Computed values

With HSE, we obtain for the (11-20) surface of CsBr3 (R-3m) (6.4 Å film) an ionization energy of 7.42 eV.
Calculations on a (110)-oriented cubic Fr2NaFeCl6 surface (#225) (7.3 Å slab) with optPBE-vdW yield an electron affinity χ of 5.48 eV.
Calculations on cubic TiRuRhAl (#216) with r²SCAN yield an a-axis length of 6.048 angstrom.
Calculations on In2GaPAs2 (Pm) with PET-OMat-S (machine-learned potential) yield a Voigt–Reuss–Hill shear modulus of 29.75 GPa, an aggregate Young's modulus Y (VRH) of 75.39 GPa, a maximum zone-centre vibrational frequency of the computational cell of 310.9 cm-1, a formation energy referenced to the Pm phases of In3PAs2 and Ga3PAs2 of 17.54 meV per atom, a Hill-averaged Poisson ratio of 0.267 and a theoretical Vickers hardness (Hv, empirical model) of 4.492 GPa.
With HSE, we obtain for a (110)-oriented tetragonal ordered Mg0.5Cd0.5S0.5Se0.5 surface (#123) (16.3 Å slab) a surface energy of 0.22 J m⁻².
Calculations on trigonal K2SnF6 (#164) with TPSS yield a formation enthalpy of -2.74 eV/atom.
Calculations on a neutral native calcium interstitial (Ca_i) in trigonal CaCuSn (#157) (27-atom host supercell, chemical potentials taken from the elemental phases) with PET-OMAD-S (machine-learned potential) (remark: doubtful: the cell, or its vacuum, may be too small for this result) yield an energy of formation of 2.28 eV.
Calculations on a (010)-oriented orthorhombic ordered NiGe0.25Si0.75 surface (#31) (10.4 Å slab) with GGA-PBEsol (remark: doubtful) yield a D(E) averaged from about 0.2 eV below to about 0.2 eV above EF of 0.401 states/eV per atom.
Calculations on a neutral copper interstitial defect (Cu_i) in trigonal NaSrRhF6 (#149) (27 atoms per supercell) with r²SCAN yield a total magnetic moment per cell of 1 μ_B and a maximum local spin moment of 0.476 μ_B.
With r²SCAN, we obtain for neutral magnesium on the sodium site (Mg_Na) (site 3 of 4) in monoclinic Na4MgSi2Se6 (#5) (26-atom host supercell, chemical potentials taken from the elemental phases) an energy of formation of 2.04 eV.
Calculations on a (110)-oriented cubic Rb2KCoH6 surface (#225) (11.7 Å slab) with LDA yield an ionization energy of 2.94 eV.
Calculations on neutral aluminum on the cobalt site (Al_Co) (site 2 of 2) in hexagonal TaCo6Al (#187) (24-atom host supercell, chemical potentials taken from the elemental phases) with r²SCAN yield an energy of formation of -0.75 eV.
With r²SCAN, we obtain for tetragonal ZrCd (#129) a cell volume per atom of 21.8 Å³/atom.
Calculations on Sb substituting for Bi (site 2 of 2) in GeBi4Te7 (P-3m1) (1 in 12) with LDA (remark: doubtful: it includes the strain energy of another functional's geometry) yield an energy of substitution of 0.25 eV.
With HISS, we obtain for the neutral bromine vacancy (V_Br) in trigonal YTlGeBr6 (#149) (27 atoms per supercell) a calculated energy gap between occupied and unoccupied states of 2.014 eV, a total magnetic moment per cell of 1 μ_B and a maximum local spin moment of 0.410 μ_B.
Calculations on a neutral Mg-on-Hf antisite (site 2 of 2) in MgHf3Pd12 (P4/mmm) (32-atom cell, from the pure elements) with GGA-PBEsol yield an energy of formation of 1.97 eV.
With TM, we obtain for tetragonal IrIn5 (#140) a D(E) averaged from about 0.4 eV below to about 0.4 eV above EF of 0.378 states/eV per atom.
With GGA-PBEsol, we obtain for a neutral In vacancy (site 3 of 8) in In8P3As2Sb3 (Cm) (48-atom cell) (remark: doubtful: the moment doesn't fit the electron count, so bands are partly filled on this k-mesh) a total magnetic moment per cell of 0.556 μ_B and a maximum local spin moment of 0.092 μ_B.
Calculations on a (100)-oriented orthorhombic In5N2PAs2 surface (#44) (5.9 Å slab) with LDA yield an electron affinity χ of 4.60 eV.
With MACE-MPA-0 (machine-learned potential), we obtain for orthorhombic LaFeSi2 (#63) a formation enthalpy of -0.66 eV/atom.
With vdW-DF-cx, we obtain for Ta2W3 (R-3m) (remark: doubtful: it includes the strain energy of another functional's geometry) a formation enthalpy of -0.12 eV/atom.
Calculations on bismuth replacing antimony (Bi_Sb) (10-fold site) in triclinic Ni5Sb2 (#2) (site fraction 1/8) with r2SCAN+rVV10+SOC yield a D(E) averaged from about 0.4 eV below to about 0.4 eV above EF of 0.741 states/eV per atom.
With HISS, we obtain for a (010)-oriented alpha-Rb2Te surface (#62) (11.0 Å slab) an ionization energy of 3.79 eV. In experiments on Rb2Te (phase not stated), the ionisation energy is 3.7 eV (photoemission threshold).
With LDA+U+SOC, we obtain for selenium replacing fluorine (Se_F) in a sheet of UO2F2 (site fraction 1/14) (remark: doubtful: the result may have an error that comes from the set-up or the analysis) an electron affinity χ of 7.76 eV.